Calculated properties

Q: What does BEEF-vdW give for Ti5Mo3C2N2 (space group C2)?
A: The electronic density of states near the Fermi level (within about 0.4 eV) is 0.652 states/eV per atom.